First-principles data

## InGaZnO<sub>4</sub> in the amorphous state, O atom (bonded to 2 In, 1 Ga and 1 Zn; 3.99 Å from the defect) at interstitial H (charge -1; as a hydroxyl; nearest metals Zn at 2.2 Å, Ga at 2.2 Å, Ga at 2.6 Å, Zn at 2.8 Å and In at 3.1 Å)
r2SCAN meta-GGA results
remark: not checked against measurements; a learned potential made the glass; metals trap two of the electrons, and in HSE06 such forms are almost never as stable as charge +1; includes a lasting rearrangement of the glass; without the cell's charged background, about 0.2 eV higher per unit of positive charge; with the core hole its sign may differ
initial-state contribution to the O 1s binding energy shift from the average over O atoms in the defect-free film: 0.20 eV
change in the atom's initial-state O 1s binding energy on introducing the defect: -0.05 eV

## amorphous 2:1:2 indium-gallium-zinc oxide, O atom (bonded to 1 In, 1 Ga and 2 Zn; 3.20 Å from the defect) at interstitial H (charge +1; as a hydroxyl; nearest metals In at 2.5 Å, Zn at 2.7 Å, In at 2.8 Å, Ga at 2.9 Å and In at 3.1 Å)
r2SCAN meta-GGA results
remark: not checked against measurements; a learned potential made the glass; without the cell's charged background, about 0.2 eV higher per unit of positive charge; with the core hole its sign may differ
initial-state contribution to the O 1s binding energy shift from the average over O atoms in the defect-free film: 0.26 eV
change in the atom's initial-state O 1s binding energy on introducing the defect: 0.06 eV

## amorphous ternary oxide containing gallium and zinc in a mole ratio of 1 to 5, O atom (bonded to 3 Zn; 3.13 Å from the defect) at interstitial H (charge -1; as H on metal; nearest metals Ga at 1.6 Å, Zn at 2.0 Å, Zn at 2.8 Å, Zn at 2.9 Å and Zn at 3.1 Å)
r2SCAN meta-GGA results
remark: not checked against measurements; a learned potential made the glass; usually not the lowest form at this charge; includes a lasting rearrangement of the glass; without the cell's charged background, about 0.2 eV higher per unit of positive charge; with the core hole its sign may differ
initial-state contribution to the O 1s binding energy shift from the average over O atoms in the defect-free film: -0.51 eV
change in the atom's initial-state O 1s binding energy on introducing the defect: 0.00 eV

## Ga<sub>2</sub>O<sub>3</sub> in the amorphous state, O atom (bonded to 4 Ga; 2.51 Å from the defect) at an O vacancy holding one H (charge -1; as H on metal; the missing O was bonded to 3 Ga; nearest metals Ga at 1.7 Å, Ga at 1.9 Å, Ga at 2.3 Å, Ga at 3.4 Å and Ga at 3.6 Å)
r2SCAN meta-GGA results
remark: not checked against measurements; a learned potential made the glass; metals trap two of the electrons, and in HSE06 such forms are almost never as stable as charge +1; without the cell's charged background, about 0.2 eV higher per unit of positive charge; with the core hole its sign may differ
initial-state contribution to the O 1s binding energy shift from the average over O atoms in the defect-free film: 0.23 eV
change in the atom's initial-state O 1s binding energy on introducing the defect: 0.04 eV

## amorphous 3:1:1 indium-gallium-zinc oxide, O atom (bonded to 2 In and 1 Ga; 3.73 Å from the defect) at an O vacancy holding one H (charge -1; as H on metal; the missing O was bonded to 2 In and 1 Ga; nearest metals Ga at 1.9 Å, In at 2.2 Å, In at 2.5 Å, In at 3.5 Å and In at 3.7 Å)
r2SCAN meta-GGA results
remark: not checked against measurements; a learned potential made the glass; it may ionize in a larger cell; metals trap two of the electrons, and in HSE06 such forms are almost never as stable as charge +1; without the cell's charged background, about 0.2 eV higher per unit of positive charge; with the core hole its sign may differ
initial-state contribution to the O 1s binding energy shift from the average over O atoms in the defect-free film: -0.27 eV
change in the atom's initial-state O 1s binding energy on introducing the defect: -0.22 eV

## amorphous 2:1:1 indium-gallium-zinc oxide, O atom (bonded to 2 In and 2 Zn; 3.17 Å from the defect) at an O vacancy holding one H (charge +1; as H on metal; the missing O was bonded to 2 In and 2 Zn; nearest metals Zn at 2.0 Å, In at 2.2 Å, In at 2.2 Å, Zn at 2.5 Å and Zn at 3.5 Å)
r2SCAN meta-GGA results
remark: not checked against measurements; a learned potential made the glass; without the cell's charged background, about 0.2 eV higher per unit of positive charge; with the core hole its sign may differ
initial-state contribution to the O 1s binding energy shift from the average over O atoms in the defect-free film: 0.23 eV
change in the atom's initial-state O 1s binding energy on introducing the defect: 0.15 eV

## amorphous Ga-Zn oxide (Ga:Zn = 1:2), O atom (bonded to 3 Zn; 2.87 Å from the defect) at interstitial H (charge +1; as a hydroxyl; nearest metals Ga at 2.4 Å, Zn at 2.4 Å, Zn at 2.4 Å, Zn at 2.7 Å and Zn at 2.9 Å)
r2SCAN meta-GGA results
remark: not checked against measurements; a learned potential made the glass; includes a lasting rearrangement of the glass; without the cell's charged background, about 0.2 eV higher per unit of positive charge; with the core hole its sign may differ
initial-state contribution to the O 1s binding energy shift from the average over O atoms in the defect-free film: -0.67 eV
change in the atom's initial-state O 1s binding energy on introducing the defect: -0.14 eV